First-principles data

According to r2SCAN+rVV10, the reaction MoOF4 → MoOF3* + F* at a full inhibitor layer of (dimethylamino)trimethylsilane (bound by SiMe3(NMe2) → SiC5H14N* + ½ H2; 2.0 per nm²), less one molecule per cell, on bare Mo(110) (1.54 nm² cell) (remark: not checked against measurements) has an adsorbed-product state energy with respect to the isolated reactants of -4.68 eV. At the r2SCAN on r2SCAN+rVV10 geometries level, the reaction B-N + NH3 → B-NH2 + H-N of one molecule with one B-N bond in trigonally bonded (sp²) a-BN (one bond chosen for a low-lying TS, d(B–N) = 1.48 Å, ∠B–N–B = 102° and 143° from this bond, 3 N on the attacked B, 3 B on the leaving N) (remark: the same calculation in r2SCAN+rVV10 missed its lab check on reaction energies; the glass is a bond-switching model; other bonds change too) shows an energy change on reaction, starting from the free gas and the gas-free glass (negative when favoured) of -2.29 eV. According to optB88-vdW//r2SCAN+rVV10, the reaction Hf(NO3)4 → HfN4O12* (with its ring open) at a full inhibitor layer of acetic acid (bound by AcOH → C2H3O2* + ½ H2; 7.6 per nm²), less one molecule per cell, on clean (0001) facet of Ru (1.57 nm² periodic slab model) (remark: not checked against measurements) has an adsorbed-product state energy with respect to the isolated reactants of -2.11 eV. According to rev-vdW-DF2, *TaCl5 + *AlI3 → *AlClI3 + *TaCl4 on Al-terminated Al3Ta(110) (remark: this method puts whole depositions too far uphill; a bond is so stretched that an adsorbate may be little more than its pieces; the program warned about an electronic state) has a reaction energy with each species adsorbed separately of -0.38 eV. According to optB88-vdW//rev-vdW-DF2, the reaction Mo((CH3)3CN)2(N(CH3)2)* → Mo((CH3)3CN)(N(CH3)2)* + (CH3)3CN* on Mo/N-terminated β-Mo2N(001) (remark: this method puts whole depositions too far uphill; the program warned about an electronic state) has a reaction energy with each species adsorbed separately of 0.01 eV. According to r2SCAN+rVV10//rev-vdW-DF2, C2H4* → CH2CH* + H* on Al/Rh-terminated RhAl(110) (remark: not checked against measurements) has a reaction energy with each species adsorbed separately of 0.22 eV. At the optB88-vdW//rev-vdW-DF2 level, the reaction C2H5* → CH3CH* + H* on Si-terminated ZrSi2(021) (axes c < a < b) (remark: not checked against measurements) shows a reaction energy with each species adsorbed separately of 0.34 eV. At the rev-vdW-DF2//r2SCAN+rVV10 level, the reaction [C2H3O2]* + MoF6 → F* + [C2H3O2]MoF5 at a full inhibitor layer of acetic acid (bound by AcOH + NH2* → C2H3O2* + NH3; 4.3 per nm²) on amorphous Si3N4 surface with 4.3 NH2 nm⁻² and 4.3 NH nm⁻² (1.16 nm² periodic slab model) (remark: not checked against measurements; its edge-sharing tetrahedra may be unusually reactive; one patch of a glass that a learned potential made; the slab has a lower form) shows an adsorbed-product state energy with respect to the isolated reactants of -0.65 eV and a net reaction energy with reactants and products at infinite separation of -0.12 eV. At the RPBE//rev-vdW-DF2 level, dissociation of adsorbed CH4 into CH3* and H* on Si-terminated C54 TiSi2(111) (remark: not checked against measurements) shows a reaction energy with each species adsorbed separately of 0.47 eV. According to PBE0-D3(BJ) on r2SCAN+rVV10 geometries, the reaction Si-O + H2O → Si-OH + H-O of one molecule with one Si-O bond in densified a-SiO2 (one bond selected for low E_TS, r = 1.62 Å, CN(attacked Si) = 4 O, CN(leaving O) = 2 Si, θ(Si–O–Si) = 138°) (remark: the same calculation in r2SCAN+rVV10 missed its lab check on reaction energies; the glass is a bond-switching model) has an energy change on reaction, starting from the free gas and the gas-free glass (negative when favoured) of -0.74 eV. At the r2SCAN+rVV10 level, the etch step *WI + *I → WI2(g) (the W is an adatom, and takes I from the terrace) on W(110) with a terrace I coverage of 3.5 nm⁻² (in-plane supercell area: 1.13 nm2) (remark: not checked against measurements; another form of the site takes a further ligand with no barrier) shows a reaction energy excluding product desorption of 0.02 eV and a reaction energy with the product kept adsorbed in its lowest-energy geometry found of -0.17 eV. According to rev-vdW-DF2, splitting of SiCl3CH2CHCH2* into CH2CHCH2* + SiCl3* on the mixed nickel/silicon-terminated NiSi(111) surface (remark: not checked against measurements) has a reaction energy with each species adsorbed separately of -1.00 eV. According to r2SCAN+rVV10, the reaction O-H* + Hf(MeCp)2Me(OMe) → O-Hf(MeCp)2Me* + MeOH (Hf(MeCp)2Me(OMe) = methoxo(methyl)bis(methylcyclopentadienyl)hafnium) at a full inhibitor layer of butylphosphonic acid (bound by BuPO3H2 + OH* → PC4H10O3* + H2O; 3.3 per nm²), less one molecule per cell, on amorphous HfO2 with 6.7 OH/nm² (1.19 nm² periodic slab model) (remark: not checked against measurements; a product has no bond to the surface, and might desorb; one patch of a glass that a learned potential made) has an adsorbed-product state energy with respect to the isolated reactants of -0.40 eV and a net reaction energy with reactants and products at infinite separation of 0.21 eV. At the rev-vdW-DF2 level, surface decomposition of CH3CHCHC(CH3)O* to CH3CCHC(CH3)O* + H* on the Si termination of CoSi2(111) (remark: not checked against measurements) shows a reaction energy with each species adsorbed separately of 0.26 eV. According to rev-vdW-DF2, the reaction SiHCl2* → SiHCl* + Cl* on Si-terminated TiSi(210) (axes b < c < a) (remark: not checked against measurements) has a reaction energy with each species adsorbed separately of -0.05 eV. At the rev-vdW-DF2//r2SCAN+rVV10 level, the reaction BH* → B* + H* (decomposition of an adsorbed fragment; the group's H moves to a surface Ge atom that is bonded to its site) bridging neighbouring atoms of two dimers in one row (Si and Si) on otherwise clean Si0.5Ge0.5(001)(2×1) of an unrelaxed epilayer lattice-locked to silicon, −2.0% biaxial strain (2.36 nm² simulation cell) (remark: not checked against measurements; one random arrangement of the alloy; the reference surface relaxed to a lower form; the surface rearranged as it relaxed) shows a reaction energy (ΔE_rxn) of 0.70 eV. At the HSE06-D3(BJ)//r2SCAN+rVV10 level, the reaction Cl* + H* → HCl(g) (recombinative desorption) at facing atoms of two dimer rows (Si-Cl and Si-H) on otherwise H-covered Si(001)-2×1 (2.36 nm² cell) (remark: not checked against measurements) shows a net reaction energy to the desorbed, separated products of 3.18 eV. At the r2SCAN+rVV10//rev-vdW-DF2 level, the reaction H2O* + Cl* → HCl* + OH* on Rh(111) precovered with 6.0 Cl per nm² (periodic surface cell of 1.01 square nanometres) (remark: not checked against measurements; the slab's lower magnetic state isn't used) shows a reaction energy with each species adsorbed separately of 1.36 eV. According to rev-vdW-DF2, the step in which adsorbed Ir(CH2CHCH2)3 and adsorbed O react to give adsorbed Ir(CH2CHCH2)2(CH2CHCH) and adsorbed OH on Ir(111) (remark: this method puts whole depositions too far uphill) has a reaction energy with each species adsorbed separately of -2.51 eV. According to optB88-vdW//rev-vdW-DF2, the reaction Ru(Me-amd)2* → Ru(CH3NC(CH3)NCH2)(Me-amd)* + H* on Ru/Si-terminated CsCl-type RuSi(110) (Me-amd: N,N'-dimethylacetamidinate) (remark: this method puts whole depositions too far uphill) has a reaction energy with each species adsorbed separately of 0.74 eV. According to r2SCAN+rVV10, the reaction O-H* + HfCl4 → O-HfCl3* + HCl (first ligand exchange) on amorphous InGaZnO4 with 6.9 OH per nm² (1.16 nm² cell) (remark: not checked against measurements; one patch of a glass that a learned potential made) has a net reaction energy including product desorption, from separated reactants to separated products of -1.42 eV, a reaction energy to the adsorbed product state, referenced to the separated reactants, before desorption of -1.89 eV and a ΔE_des of the gaseous product of 0.46 eV. According to r2SCAN+rVV10//rev-vdW-DF2, the reaction Al(CH3)2BrCl* → Al(CH3)2Cl* + Br* on Al/Sc-terminated Al3Sc(111) (remark: this method puts whole depositions too far uphill) has a reaction energy with each species adsorbed separately of -0.46 eV. At the r2SCAN+rVV10//rev-vdW-DF2 level, the surface reaction MoO2Br2* + H* → MoO2Br* + HBr* on the Si-terminated Mo3Si(110) surface (remark: this method puts whole depositions too far uphill) shows a reaction energy with each species adsorbed separately of 1.11 eV. At the rev-vdW-DF2//r2SCAN+rVV10 level, the reaction O-H* + Ru(EtCp)(dmpd) → O-Ru(EtCp)* + Hdmpd (Ru(EtCp)(dmpd) = (2,4-dimethylpentadienyl)(ethylcyclopentadienyl)ruthenium) on amorphous Al2O3 with 7.2 OH per nm² (1.11 nm² cell) (remark: not checked against measurements; one patch of a glass that a learned potential made; the slab has a lower form) shows an adsorbed-product state energy with respect to the isolated reactants of -0.22 eV, a net reaction energy with reactants and products at infinite separation of 0.86 eV and a gaseous product desorption energy of 1.07 eV.